DFT results

HSE06 on r2SCAN geometries run on amorphous In-Ga-Zn-O (In:Ga:Zn = 2:1:3), O atom (bonded to 2 In and 2 Zn at 1.99 to 2.28 Å), defect-free, quenched sample 4 (remark: such values missed their lab check; a learned potential made the glass) finished: ¹⁷O NMR quadrupolar coupling parameter C_Q = 2.89 MHz
HSE06 on r2SCAN geometries run on amorphous ternary oxide containing indium and gallium in a mole ratio of 1 to 1, O atom (bonded to 2 In and 1 Ga; 3.10 Å from the defect) at an O vacancy holding two H (charge +2; as one H on metal and a hydroxyl; the missing O was bonded to 3 In and 1 Ga; nearest metals In at 2.0 Å, In at 2.2 Å, Ga at 2.4 Å, In at 2.8 Å and In at 3.8 Å) (remark: such values missed their lab check; a learned potential made the glass) finished: ¹⁷O NMR quadrupolar coupling parameter C_Q = 4.86 MHz
r2SCAN meta-GGA run on amorphous ternary oxide containing indium and gallium in a mole ratio of 1 to 5, O atom (bonded to 1 In and 2 Ga at 1.88 to 2.16 Å), defect-free, quenched sample 3 (remark: such values missed their lab check; a learned potential made the glass) finished: ¹⁷O NMR quadrupolar coupling parameter C_Q = 6.58 MHz, asymmetry parameter η of the electric field gradient tensor = 0.30
HSE06 on r2SCAN geometries run on amorphous In-Zn oxide (In:Zn = 2:1), O atom (bonded to 3 In at 2.06 to 2.09 Å), defect-free, quenched sample 8 (remark: such values missed their lab check; a learned potential made the glass) finished: ¹⁷O NMR quadrupolar coupling parameter C_Q = 5.51 MHz
r2SCAN meta-GGA run on amorphous In-Zn oxide (In:Zn = 1:5), O atom (bonded to 1 In and 3 Zn; to 2 In and 3 Zn without the defect; 2.66 Å from the defect) at an O vacancy holding one H (charge +1; as H on metal; the missing O was bonded to 4 Zn; nearest metals Zn at 1.9 Å, Zn at 1.9 Å, Zn at 2.1 Å, Zn at 2.6 Å and Zn at 3.2 Å) (remark: such values missed their lab check; a learned potential made the glass) finished: ¹⁷O NMR quadrupolar coupling parameter C_Q = 1.31 MHz, asymmetry parameter η of the electric field gradient tensor = 0.84
r2SCAN meta-GGA run on amorphous In-Ga-Zn-O (In:Ga:Zn = 5:1:3), O atom (bonded to 2 In and 1 Zn at 1.91 to 2.02 Å), defect-free, quenched sample 5 (remark: such values missed their lab check; a learned potential made the glass) finished: ¹⁷O NMR quadrupolar coupling parameter C_Q = 5.70 MHz, asymmetry parameter η of the electric field gradient tensor = 0.44
r2SCAN meta-GGA run on amorphous In-Ga-Zn-O (In:Ga:Zn = 1:4:1), O atom (bonded to 2 Ga and 1 Zn; to 3 Ga and 1 Zn without the defect; 3.45 Å from the defect) at interstitial H (charge -1; as a hydroxyl; nearest metals Ga at 2.5 Å, Ga at 2.5 Å, Ga at 2.7 Å, Ga at 2.9 Å and Zn at 2.9 Å) (remark: such values missed their lab check; a learned potential made the glass; metals trap two of the electrons, and in HSE06 such forms are almost never as stable as charge +1; includes a lasting rearrangement of the glass) finished: ¹⁷O NMR quadrupolar coupling parameter C_Q = 4.17 MHz, asymmetry parameter η of the electric field gradient tensor = 0.31
r2SCAN meta-GGA run on amorphous ternary oxide containing gallium and zinc in a mole ratio of 2 to 1, O atom (bonded to 2 Ga and 1 Zn at 1.84 to 1.95 Å), defect-free, quenched sample 3 (remark: such values missed their lab check; a learned potential made the glass) finished: ¹⁷O NMR quadrupolar coupling parameter C_Q = 5.14 MHz, asymmetry parameter η of the electric field gradient tensor = 0.03
HSE06 on r2SCAN geometries run on amorphous In-Ga-Zn-O (In:Ga:Zn = 5:1:6), O atom (bonded to 2 In and 2 Zn at 2.06 to 2.17 Å), defect-free, quenched sample 6 (remark: such values missed their lab check; a learned potential made the glass) finished: ¹⁷O NMR quadrupolar coupling parameter C_Q = -2.08 MHz
r2SCAN meta-GGA run on amorphous ternary oxide containing gallium and zinc in a mole ratio of 5 to 1, O atom (bonded to 2 Ga and 2 Zn; 3.66 Å from the defect) at an O vacancy (charge +2; the missing O was bonded to 2 Ga and 1 Zn; nearest metals Zn at 2.2 Å, Ga at 2.4 Å, Ga at 2.9 Å, Zn at 3.3 Å and Ga at 3.3 Å) (remark: such values missed their lab check; a learned potential made the glass; includes a lasting rearrangement of the glass) finished: ¹⁷O NMR quadrupolar coupling parameter C_Q = -1.87 MHz, asymmetry parameter η of the electric field gradient tensor = 0.82
r2SCAN meta-GGA run on amorphous In-Ga-Zn oxide (In:Ga:Zn = 2:3:1), O atom (bonded to 2 In and 1 Ga; to 2 In and 2 Ga without the defect; 2.13 Å from the defect) at an O vacancy holding one H (charge +1; as H on metal; the missing O was bonded to 1 In, 1 Ga and 2 Zn; nearest metals Zn at 1.9 Å, Zn at 2.0 Å, Ga at 2.1 Å, In at 2.4 Å and In at 3.3 Å) (remark: such values missed their lab check; a learned potential made the glass; the sign means little, as η is near 1) finished: ¹⁷O NMR quadrupolar coupling parameter C_Q = -3.90 MHz, asymmetry parameter η of the electric field gradient tensor = 0.97
r2SCAN meta-GGA run on amorphous In-Ga-Zn oxide (In:Ga:Zn = 3:2:1), O atom (bonded to 2 In and 2 Zn; 2.94 Å from the defect) at interstitial H (charge -1; as H on metal; nearest metals Ga at 1.6 Å, In at 2.3 Å, Zn at 2.7 Å, In at 2.8 Å and In at 3.3 Å) (remark: such values missed their lab check; a learned potential made the glass; usually not the lowest form at this charge; the sign means little, as η is near 1) finished: ¹⁷O NMR quadrupolar coupling parameter C_Q = 2.89 MHz, asymmetry parameter η of the electric field gradient tensor = 1